DFT results

When the reaction O-AlMeCl* + H → O-AlMe* + HCl (ligand's removal by a hydrogen atom; following O-H* + AlMe2Cl → O-AlMeCl* + CH4; the grafted Al is bonded to one O and one OH of the surface) on α-cristobalite SiO2(101) with 4.9 single silanols per nm² (1.63 nm² cell) is calculated with transition-state theory on RPBE//r2SCAN+rVV10 (remark: not checked against measurements), the lg(r/s⁻¹) per vacant site for reaction from the gas phase at 100 °C and 1 Torr is -7.3, the lg(r/s⁻¹) per vacant site for reaction from the gas phase at 200 °C and 1 Torr is -4.6, the lg(r/s⁻¹) per vacant site for reaction from the gas phase at 300 °C and 1 Torr is -2.9 and the lg(r/s⁻¹) per vacant site for reaction from the gas phase at 400 °C and 1 Torr is -1.6.